{"formula": "MoAs", "sg": "I4_1md, tetragonal", "xc": "DFT (PBE)", "density of states within about 0.2 eV of the Fermi level [states/eV per atom]": 0.700, "mean Fermi velocity [10⁵ m/s]": 3.474}
{"formula": "Ge2Ga2Te5", "sg": "R3m, rhombohedral", "case": "+1.5% biaxial strain in the (0001) plane", "xc": "DFT-LDA", "density of states within about 0.2 eV of the Fermi level [states/eV per atom]": 0.268, "energy relative to the unstrained cell [meV/atom]": 3.466, "mean in-plane stress, positive in tension [GPa]": 1.352}
{"formula": "Au2InSnSb2", "sg": "R3m, rhombohedral", "case": "+0.75% uniaxial strain along [0001]", "xc": "DFT (PBE)", "density of states within about 0.2 eV of the Fermi level [states/eV per atom]": 0.448, "energy relative to the unstrained cell [meV/atom]": 0.116, "uniaxial stress, positive in tension [GPa]": 0.063}
{"formula": "Hf3Ag", "sg": "Pm-3m, cubic", "xc": "DFT (PBE)", "density of states within about 0.2 eV of the Fermi level [states/eV per atom]": 1.467}
{"formula": "LaBiFe2O6", "sg": "R32, rhombohedral", "case": "at 7.5 GPa", "xc": "RPBE", "density of states within about 0.2 eV of the Fermi level [states/eV per atom]": 0.485, "spin polarisation near the Fermi level [%]": -66.04, "largest spin moment on one atom [μB]": 2.650}
{"formula": "Zr5C2N3", "sg": "C2/m, monoclinic", "xc": "LAK", "density of states within about 0.2 eV of the Fermi level [states/eV per atom]": 0.261}
{"formula": "CaFeO2", "sg": "P4/mmm", "case": "on the lattice of CaCuO2", "xc": "DFT (PBEsol)", "density of states within about 0.2 eV of the Fermi level [states/eV per atom]": 0.458, "mean Fermi velocity [10⁵ m/s]": 3.659, "spin polarisation near the Fermi level [%]": -59.20, "shear modulus (Hill average) [GPa]": 79.89, "Young's modulus (Hill average) [GPa]": 195.6, "elastic constant C12 [GPa]": 89.84}
{"formula": "MnFeB8", "sg": "P2/m", "case": "+2.25% shear strain between [100] and [010]", "xc": "DFT-LDA", "density of states within about 0.2 eV of the Fermi level [states/eV per atom]": 0.218, "spin polarisation near the Fermi level [%]": -4.85, "largest spin moment on one atom [μB]": 0.512}
{"formula": "TiNbSi2", "sg": "Pmm2, orthorhombic", "xc": "DFT (PBEsol)", "density of states within about 0.2 eV of the Fermi level [states/eV per atom]": 0.586, "mean Fermi velocity [10⁵ m/s]": 4.519}
{"formula": "NbSiC2", "sg": "P3m1", "xc": "DFT-LDA", "density of states within about 0.2 eV of the Fermi level [states/eV per atom]": 0.257}
{"formula": "Pb3Si5", "sg": "Amm2, orthorhombic", "case": "+2.4% shear strain between [001] and [010]", "xc": "DFT-LDA", "density of states within about 0.2 eV of the Fermi level [states/eV per atom]": 0.261}
{"formula": "Ga2BSb3", "sg": "P3m1, trigonal", "case": "at 1.5 GPa", "xc": "RPBE", "density of states within about 0.2 eV of the Fermi level [states/eV per atom]": 0.033}
{"formula": "ω-Mo", "xc": "LDA (VWN)", "density of states within about 0.2 eV of the Fermi level [states/eV per atom]": 1.300, "mean Fermi velocity [10⁵ m/s]": 4.235}
{"formula": "A15 Nb3Ir", "xc": "AM05", "density of states within about 0.2 eV of the Fermi level [states/eV per atom]": 0.642}
{"formula": "LaPt2Si", "sg": "R-3m", "case": "+1% uniaxial strain along [11-20]", "xc": "DFT (PBE)", "density of states within about 0.2 eV of the Fermi level [states/eV per atom]": 0.450, "mean Fermi velocity [10⁵ m/s]": 6.212, "energy relative to the unstrained cell [meV/atom]": 0.788, "uniaxial stress, positive in tension [GPa]": 1.199}
{"formula": "TaHf4C2N3", "sg": "R-3m, rhombohedral", "case": "+0.8% biaxial strain in the (0001) plane", "xc": "DFT (PBEsol)", "density of states within about 0.2 eV of the Fermi level [states/eV per atom]": 0.284, "energy relative to the unstrained cell [meV/atom]": 2.223, "mean in-plane stress, positive in tension [GPa]": 4.052}